Calculated properties

Calculations on Mg5InSn2 (space group Immm) with r²SCAN yield a mean Bader basin volume V$_{Bader}$ of Mg of 10.7 Å^3, a mean Bader basin volume V$_{Bader}$ of In of 37.6 Å^3 and a mean Bader basin volume V$_{Bader}$ of Sn of 46.5 Å^3. With r²SCAN, we obtain for LiZrCoSn intermetallic (space group F$\bar{4}$3m) a mean Bader basin volume V$_{Bader}$ of Li of 3.1 Å^3, a mean Bader basin volume V$_{Bader}$ of Zr of 15.6 Å^3, a mean Bader basin volume V$_{Bader}$ of Co of 18.0 Å^3 and a mean Bader basin volume V$_{Bader}$ of Sn of 24.7 Å^3. With r²SCAN, we obtain for BaSr$_{4}$In$_{2}$ intermetallic (space group R$\bar{3}$m) a mean Bader basin volume V$_{Bader}$ of Ba of 35.3 Å^3, a mean Bader basin volume V$_{Bader}$ of Sr of 27.1 Å^3 and a mean Bader basin volume V$_{Bader}$ of In of 74.0 Å^3. Calculations on EuVSi2O7 (space group C2) with r2SCAN+U yield a mean Bader basin volume V$_{Bader}$ of Eu of 15.6 Å^3, a mean Bader basin volume V$_{Bader}$ of V of 7.9 Å^3, a mean Bader basin volume V$_{Bader}$ of Si of 2.8 Å^3 and a mean Bader basin volume V$_{Bader}$ of O of 14.3 Å^3. With r2SCAN+rVV10, we obtain for C10H18N8S2 (space group C2/c) a mean Bader basin volume V$_{Bader}$ of C of 8.3 Å^3, a mean Bader basin volume V$_{Bader}$ of H of 6.4 Å^3, a mean Bader basin volume V$_{Bader}$ of N of 13.0 Å^3 and a mean Bader basin volume V$_{Bader}$ of S of 26.3 Å^3. With r²SCAN, we obtain for La$_{4}$Au$_{3}$O$_{4}$Cl (space group Amm2) a mean Bader basin volume V$_{Bader}$ of La of 19.4 Å^3, a mean Bader basin volume V$_{Bader}$ of Au of 29.7 Å^3, a mean Bader basin volume V$_{Bader}$ of O of 13.3 Å^3 and a mean Bader basin volume V$_{Bader}$ of Cl of 28.0 Å^3. With r²SCAN, we obtain for Fe$_{4}$Pd$_{5}$Pt intermetallic (space group P4/mmm) a mean Bader basin volume V$_{Bader}$ of Fe of 11.0 Å^3, a mean Bader basin volume V$_{Bader}$ of Pd of 15.8 Å^3 and a mean Bader basin volume V$_{Bader}$ of Pt of 16.6 Å^3. Calculations on Ce(SO$_{4}$)$_{2}$·4H$_{2}$O (space group Fddd) with r2SCAN+rVV10 yield a mean Bader basin volume V$_{Bader}$ of Ce of 15.0 Å^3, a mean Bader basin volume V$_{Bader}$ of H of 1.6 Å^3, a mean Bader basin volume V$_{Bader}$ of S of 3.5 Å^3 and a mean Bader basin volume V$_{Bader}$ of O of 15.8 Å^3.